DFT results

Task: estimate the r2SCAN + Boltzmann transport with a constant mean free path result for NiPdSi [#189] (r2SCAN structure) (remark: not checked against measurements).
Answer: orbital contribution to the transverse MR ratio (3-axis avg., B·λ = 100 T·nm) 1.3 %, orbital contribution to the transverse MR ratio (3-axis avg., B·λ = 1000 T·nm) 47 %, longitudinal orbital MR (three-axis average, field × mean free path = 100 T nm) 0.42 % and longitudinal orbital MR (three-axis average, field × mean free path = 1000 T nm) 11 %

Task: estimate the ωB97M-V/SMD//B3LYP-D4 with 12 explicit outer waters result for the aqueous equilibrium [Co(H2O)6]³⁺ + C2O4²⁻ ⇌ [Co(C2O4)(H2O)4]⁺ + 2 H2O (ligand, in any protonation state: oxalate) (remark: this method missed its lab check; the method's mean absolute error on like measurements is 1.8 log units).
Answer: lg K for complex formation at 25 °C 14.0 and ΔrG⦵(25 °C) -80.0 kJ/mol

Task: estimate the LAK on r2SCAN geometries result for an In atom (neighbours O at 2.12, 2.17, 2.18, 2.19 and 2.20 Å; nearest metal Zn at 2.87 Å; 2.19 Å from the defect) at an O vacancy (charge +1; the missing O was bonded to 3 In and 2 Zn; nearest metals Zn at 1.8 Å, In at 2.2 Å, In at 2.4 Å, Zn at 2.5 Å and In at 2.7 Å) in amorphous indium-zinc oxide (1:2 In:Zn) (remark: a learned potential made the glass; it may ionize in a larger cell; this form is never the stable one in HSE06).
Answer: s-orbital spin population in the atom's PAW sphere 0.034 electrons, l = 1 projected spin population in the atom's PAW augmentation sphere 0.036 electrons and net spin of d character in the atom's projector augmented-wave sphere 0.010 electrons

Task: estimate the a collision-limit estimate on PBE0-D3(BJ) result for the gas-phase reaction Ru(PF3)3 → Ru(PF3)2 + PF3 (remark: not checked against measurements; a ground state's spin is unsure).
Answer: upper-bound log10 k(p→∞) at 200 °C, with k in s⁻¹ -0.1, upper-bound log10 k(p→∞) at 300 °C, with k in s⁻¹ 3.2 and upper-bound log10 k(p→∞) at 400 °C, with k in s⁻¹ 5.5